Relaxed structures from a DFT study of these cases:
- an O vacancy with 2 N in place of 2 O beside it near the interface of amorphous HfO2 on amorphous In2O3
- an O vacancy near the interface of amorphous HfO2 on amorphous In2O3

They can include metastable forms and reference structures, such as a clean host or a free molecule. Learned potentials proposed many of the starting structures, and made any amorphous part.

A periodic cell (Hf40In52N2O155, charge +3, net moment 1 μB), relaxed in HSE06:
249
Lattice="11 0 0 0 11 0 0 0 26.2338" pbc="T T T"
O 7.786 3.671 0.027
O 10.882 9.509 0.026
O 9.543 7.209 0.35
Hf 7.723 8.13 0.269
O 5.767 9.425 0.341
O 10.984 4.534 0.4
Hf 5.736 5.413 0.356
O 3.999 6.359 0.44
In 1.848 5.615 0.508
O 1.014 0.852 0.577
In 9.785 0.221 0.68
O 7.692 0.905 0.759
O 2.703 3.654 0.976
O 2.731 9.723 1.098
In 4.116 8.225 1.288
In 5.691 0.316 1.436
In 0.733 2.881 1.404
O 3.761 1.282 1.611
O 6.647 6.997 1.586
O 8.628 9.415 1.668
In 10.815 8.289 1.873
O 9.874 1.967 1.952
O 1.655 7.206 1.991
In 7.899 2.845 2.067
O 5.591 4.56 2.142
In 2.097 0.162 2.466
O 6.097 1.978 2.68
In 4.211 3.049 2.704
O 0.974 4.728 2.883
O 0.258 10.088 3.042
O 8.197 4.667 3.181
O 1.313 1.942 3.295
O 4.332 7.492 3.315
In 7.505 9.294 3.349
O 5.623 10.214 3.313
In 6.351 6.032 3.448
In 10.132 5.337 3.559
In 2.401 6.41 3.726
O 10.094 7.422 3.691
In 10.261 1.513 4
O 8.235 2.018 4.132
O 3.499 4.519 4.13
O 7.192 7.634 4.421
O 2.679 10.567 4.519
In 6.318 0.977 4.623
In 1.613 3.586 4.606
O 4.322 2.036 4.668
In 4.25 9.068 4.786
O 10.446 3.481 4.877
In 0.795 9.557 5.004
O 7.89 10.48 4.975
O 2.277 8.029 5.179
In 8.114 3.755 5.293
O 6.315 5.103 5.389
O 1.331 5.586 5.508
In 8.934 7.538 5.567
O 10.721 0.449 5.695
O 9.206 5.527 5.668
In 4.758 3.735 5.827
In 3.205 0.88 6.139
O 6.662 2.49 6.227
O 5.093 10.738 6.181
O 1.828 2.554 6.41
O 10.347 8.86 6.425
O 4.613 7.968 6.616
In 9.003 10.537 6.666
In 10.811 4.797 6.78
In 2.617 6.731 6.881
In 5.967 6.38 7.139
O 7.566 7.877 7.144
O 4.131 5.243 7.193
In 0.346 1.573 7.543
O 4.206 2.36 7.484
O 9.841 3.12 7.638
O 1.899 10.903 7.63
In 6.035 1.432 7.902
In 5.684 9.404 7.851
O 1.5 4.984 8.09
O 7.413 10.789 8.079
O 10.14 0.058 8.387
O 9.804 5.996 8.428
O 1.548 7.673 8.378
In 2.935 3.619 8.519
In 0.452 9.384 8.547
O 7.186 5.212 8.598
In 8.178 7.25 9.045
O 4.718 10.968 9.035
O 5.936 7.77 9.145
In 9.03 4.063 9.3
O 1.539 2.126 9.357
In 0.594 6.164 9.496
In 2.723 0.345 9.62
O 6.493 2.331 9.7
O 9.612 8.793 9.665
O 4.09 4.343 10.048
In 8.647 10.795 9.977
In 6.093 4.375 10.152
O 1.486 9.881 10.383
O 10.701 4.488 10.475
O 9.461 1.742 10.553
In 5.544 0.87 10.905
O 6.718 10.124 10.903
In 0.418 2.595 11.114
O 7.945 4.21 11.191
O 7.912 7.222 11.16
In 5.76 7.951 11.204
O 3.584 1.222 11.372
O 0.542 7.023 11.359
O 3.635 7.344 11.474
In 9.686 8.181 11.737
O 1.939 4.138 11.85
In 3.679 5.31 11.848
O 5.797 5.809 11.858
In 1.99 8.541 11.88
O 9.021 10.213 12.11
In 8.436 2.467 12.214
O 6.701 1.387 12.566
In 0.212 5.272 12.588
In 7.699 5.636 12.745
O 0.917 1.374 12.853
O 10.253 3.494 12.908
In 2.933 2.359 13.029
In 7.173 10.425 13.145
O 5.912 8.774 13.157
O 0.171 8.881 13.177
O 4.331 3.891 13.332
O 9.415 6.668 13.345
O 3.118 9.204 13.478
In 10.345 10.761 13.594
O 9.17 1.526 13.977
O 7.154 4.104 14.279
O 0.809 6.302 14.332
O 1.6 3.674 14.358
O 3.666 1.083 14.639
Hf 0.086 2.47 14.656
Hf 4.613 8.289 14.654
In 2.247 10.495 14.776
N 3.923 6.297 14.941
Hf 10.451 7.773 14.93
O 9.088 9.385 14.919
Hf 5.178 4.27 15.079
O 0.492 0.436 15.24
O 6.967 0.395 15.16
Hf 7.968 2.404 15.492
Hf 2.022 5.252 15.547
O 9.725 3.682 15.554
O 6.297 8.063 15.706
O 1.119 8.693 15.674
N 3.372 6.952 16
O 3.89 9.736 16.004
Hf 5.013 0.613 16.145
O 5.893 2.612 16.163
O 3.462 3.911 16.202
O 9.216 6.604 16.329
O 9.233 1.111 16.509
Hf 8.285 10.347 16.628
O 0.976 2.412 16.665
O 5.969 5.36 16.69
Hf 7.22 7.059 17.072
Hf 9.617 4.763 17.237
O 0.876 5.252 17.154
Hf 2.361 8.522 17.243
O 6.177 10.446 17.34
O 8.098 3.294 17.363
O 10.207 9.912 17.394
Hf 0.149 0.709 17.531
O 3.799 1.109 17.677
Hf 2.688 2.826 17.747
O 1.754 10.379 17.796
O 8.194 8.619 17.875
Hf 6.412 4.027 18.101
O 0.785 7.602 18.171
O 7.848 5.543 18.42
O 4.55 3.397 18.577
O 8.141 10.886 18.78
O 6.144 7.64 18.917
O 1.561 1.526 19.043
O 10.475 4.405 18.974
Hf 10.153 8.592 18.952
O 10.134 1.56 19.106
O 3.377 8.979 19.053
Hf 6.588 9.686 19.133
Hf 1.111 5.811 19.321
Hf 3.012 0.043 19.422
O 2.125 3.889 19.442
O 3.056 6.258 19.43
O 9.053 7.274 19.992
O 5.024 10.661 19.981
Hf 0.263 2.914 20.156
O 6.168 4.507 20.159
Hf 7.228 6.408 20.336
O 10.444 9.974 20.323
Hf 8.92 0.658 20.469
Hf 4.185 3.612 20.534
Hf 3.891 7.633 20.457
O 0.448 7.499 20.59
O 7.202 1.851 20.694
O 3.73 1.664 20.783
O 7.24 10.201 21.095
O 0.382 4.931 21.178
O 1.99 10.682 21.207
O 8.528 5.112 21.331
O 9.615 2.481 21.411
O 5.53 7.005 21.351
Hf 5.691 0.753 21.619
Hf 0.828 9.12 21.799
Hf 7.476 3.527 21.904
O 3.247 4.717 21.898
Hf 9.938 6.525 21.906
O 1.16 2.471 21.972
O 2.715 8.065 21.973
O 7.851 7.525 22.124
O 5.385 2.857 22.202
O 9.316 0.137 22.445
O 10.018 8.52 22.692
Hf 2.515 1.081 22.811
O 4.271 10.935 22.769
Hf 8.094 9.562 22.927
Hf 1.372 4.427 22.985
O 6.403 4.929 23.045
O 0.75 6.485 23.122
Hf 10.249 1.767 23.335
Hf 6.361 6.931 23.396
O 6.791 0.402 23.538
O 8.228 2.91 23.631
Hf 4.437 4.423 23.598
O 6.167 8.937 23.647
O 0.84 0.574 23.788
O 3.012 2.841 23.787
O 4.459 6.498 23.771
O 1.155 9.032 23.858
O 10.833 3.63 23.989
O 9.384 6.232 23.983
Hf 2.566 7.317 23.997
O 2.529 5.219 24.481
Hf 4.998 10.318 24.592
Hf 10.464 7.868 24.754
O 8.582 8.999 24.837
O 3.135 0.485 24.873
O 3.491 8.934 24.94
O 9.357 1.165 25.075
Hf 7.411 1.785 25.14
In 9.43 4.625 25.291
O 6.865 6.608 25.343
O 5.054 3.871 25.447
O 5.477 1.109 25.634
O 1.255 7.285 25.607
Hf 1.746 10.175 25.551
In 3.585 2.275 25.876
